At the PET-OMAD-S (machine-learned potential) level, Sc2PdAg (P4/mmm) (remark: without LO-TO splitting) shows an ω_max(Γ) of 242 cm^-1.

According to RPA@r2SCAN, CdSiP₂ (I4̄2d) has a ΔE_f of -0.26 eV per atom. Measurements on it find a formation enthalpy of -108.8 kJ/mol.